{"formula": "monoclinic N3 Sc2 Y1", "sg": "C2/c", "xc": "PET-OMat-S (machine-learned potential)", "formation energy per atom [eV/atom]": -1.9}
{"formula": "rhombohedral Fe3 Mn1", "sg": "R-3m", "xc": "r²SCAN", "remark": "doubtful: it includes the strain energy of another functional's geometry", "formation energy per atom [eV/atom]": 0.2}
{"formula": "KInSn", "sg": "F-43m", "xc": "PET-MAD-S 1.6 (machine-learned potential)", "formation energy per atom [eV/atom]": -0.2}
{"formula": "monoclinic C7 Nb5 Ta2", "sg": "C2/m", "case": "C2/m-type order, 48% pairs of dissimilar atoms", "xc": "PET-OMat-S (machine-learned potential)", "formation energy per atom [eV/atom]": -0.6}
{"formula": "triclinic Sb4 Se1 Te5", "sg": "P1", "xc": "SevenNet-0+D3(BJ) (machine-learned potential)", "formation energy per atom [eV/atom]": -0.2}
{"formula": "Ta3Co3Ge2Si", "sg": "P-6", "xc": "LDA", "remark": "doubtful: it includes the strain energy of another functional's geometry", "formation energy per atom [eV/atom]": -0.5}
{"formula": "tetragonal Co3 Ru2 Si10", "sg": "I4/mmm", "xc": "WC", "formation energy per atom [eV/atom]": -0.4}
{"formula": "trigonal Ag1 Co10 Ni1", "sg": "P3m1", "xc": "PET-OMat-S (machine-learned potential)", "formation energy per atom [eV/atom]": 0.1}
{"formula": "Ag2In3", "sg": "C2/m", "xc": "GGA-PBEsol", "formation energy per atom [eV/atom]": 0.0}
{"formula": "CsCl-type CoSi", "sg": "Pm-3m", "experiment": "CoSi (P213): formation enthalpy = -0.52 eV/atom (298 K)", "xc": "GGA-PBEsol", "formation energy per atom [eV/atom]": -0.5}
{"formula": "trigonal Ge7 Si1", "sg": "P3m1", "xc": "GGA-PBE", "formation energy per atom [eV/atom]": 0.0}
{"formula": "tetragonal O5 Ta2", "sg": "I4/mmm", "experiment": "O5 Ta2 (β, orthorhombic): formation enthalpy = -2047.3 kJ/mol", "xc": "LAK", "remark": "doubtful: it includes the strain energy of another functional's geometry", "formation energy per atom [eV/atom]": -3.1}
{"formula": "orthorhombic Ag1 Au1 O1", "sg": "Cmme", "xc": "GGA-PBE", "formation energy per atom [eV/atom]": 0.0}
{"formula": "monoclinic As2 Ga3 In2 P3", "sg": "Cm", "xc": "rSCAN", "remark": "doubtful: it includes the strain energy of another functional's geometry", "formation energy per atom [eV/atom]": -0.4}
{"formula": "Cr1 Cu1 O4", "case": "atomically thin sheet", "xc": "GGA-PBEsol", "formation energy per atom [eV/atom]": -1.1}
{"formula": "monoclinic Pt1 S4 Ti1", "sg": "P2/m", "xc": "PET-OMat-S (machine-learned potential)", "remark": "doubtful: it includes the strain energy of another functional's geometry", "formation energy per atom [eV/atom]": -0.7}
{"formula": "SnGeS2", "sg": "Cmc21", "xc": "rev-vdW-DF2", "formation energy per atom [eV/atom]": -0.5}
{"formula": "monoclinic Nb2 Pd1 Si4 Ta1", "sg": "Pm", "xc": "rev-vdW-DF2", "formation energy per atom [eV/atom]": -0.4}
{"formula": "Cs2CrCl4", "sg": "I4/mmm", "xc": "LDA", "formation energy per atom [eV/atom]": -1.9}
{"formula": "In8TeSSe6", "sg": "R3m", "xc": "r2SCAN+D3(BJ)", "remark": "doubtful: it includes the strain energy of another functional's geometry", "formation energy per atom [eV/atom]": -0.6}
{"formula": "Nb2Si2Ge3C", "sg": "Fmm2", "xc": "GGA-PBE", "formation energy per atom [eV/atom]": 0.3}
{"formula": "LiBiO3", "sg": "R-3c", "xc": "GGA-PBE", "formation energy per atom [eV/atom]": -1.2}
{"formula": "Hf2Si2Ge3C", "sg": "Fmm2", "xc": "WC", "remark": "doubtful: it includes the strain energy of another functional's geometry", "formation energy per atom [eV/atom]": 0.2}
{"formula": "tetragonal Ca1 La2 Se4", "sg": "I-42d", "xc": "GGA-PBEsol", "formation energy per atom [eV/atom]": -2.1}